{"compound": "monoclinic ZrO2", "space_group": "P21/c", "system": "Cl on O's site next to N on O's site, charge -1, spin 1/2, on the O site with 4 Zr at a mean 2.21 Å and the O site with 3 Zr at a mean 2.09 Å, about C1 symmetry, nucleus: Zr with 6 O at 2.10 to 2.28 Å and 1 Cl at 2.42 Å, with the most spin", "method": "DD-PBE0 on HSE06 geometries", "remark": "hardly checked against measurements for such a metal; much of the isotropic part may be the PAW potential's error; the isotropic part is numerically unsure by about 3 MHz; the orbital term is left out, and may be large; the isotropic part lacks core polarization", "⁹¹Zr isotropic hyperfine coupling constant [MHz]": 64.1}